Calculated properties

Task: estimate the hybrid DFT (HSE06) result for the N–Si complex (N_i–Si_Al) in AlN (aluminum nitride) (remark: the host may rearrange around Si_Al–N_i(-2)).
Answer: metastable transition level above valence band (-1/-2) 3.85 eV and metastable transition level below conduction band (-1/-2) 1.75 eV